Calculations on 40%-Al AlGaN with Si doping of 10^17.7/cm³ at a growth temperature of 1300 °C and a relative chemical potential Δμ(N) of −1 eV with VASP (PBEsol, Makov-Payne) yield a common logarithm of the number of conduction electrons per cubic centimetre of 17.52, a base-10 logarithm of the number of free and bound cation vacancies per cubic centimeter of 2.894 and a donor supersaturation of -1.58 eV.
With VASP (PBEsol, Makov-Payne), we obtain for 88%-Al AlGaN with Si doping of 10^19.5/cm³ at a growth temperature of 900 °C and a relative chemical potential Δμ(N) of −1 eV a common logarithm of the number of conduction electrons per cubic centimetre of 18.17, a log10 of the concentration of fixed negative charges in cm⁻³ of 18.32 and a donor supersaturation of 0.367 eV.
With HSE (32% exact exchange) defect energies with charge neutrality, we obtain for 10^19.5 cm⁻³ Si in AlGaN with 30% Al, grown at 1300 °C and Δμ(N) = −1 eV a common logarithm of the number of conduction electrons per cubic centimetre of 19.46, a base-10 logarithm of the number of free and bound cation vacancies per cubic centimeter of 17.97 and a donor supersaturation of 0.357 eV.
Calculations on 86%-Al AlGaN with Si doping of 10^17.6/cm³ at a growth temperature of 1300 °C and a relative chemical potential Δμ(N) of −1 eV with our DFT code (r2SCAN, Freysoldt) yield a common logarithm of the number of conduction electrons per cubic centimetre of 17.39, a log10 of the concentration of fixed negative charges in cm⁻³ of 16.7 and a donor supersaturation of -0.313 eV.
Calculations on 33%-Al AlGaN with Si doping of 10^19.5/cm³ at a growth temperature of 1200 °C and a relative chemical potential Δμ(N) of −1 eV with VASP (PBEsol, Makov-Payne) yield a common logarithm of the number of conduction electrons per cubic centimetre of 19.50, a base-10 logarithm of the number of free and bound cation vacancies per cubic centimeter of 12.06 and a donor supersaturation of -0.384 eV.